Simulation summary

* Ba<sub>3</sub>SrZr<sub>4</sub>O<sub>12</sub> (space group No. 6): DFT-PBE alloy formation enthalpy from the Pnma parent compounds SrZrO<sub>3</sub> and BaZrO<sub>3</sub> 7.473 meV atom⁻¹